Simulation summary

Within DFT-HSE06, tetragonal ordered Cd$_{0.25}$Zn$_{0.75}$Te [I$\bar{4}$2m, no. 121] is found to have a computed energy gap of 2.00 eV.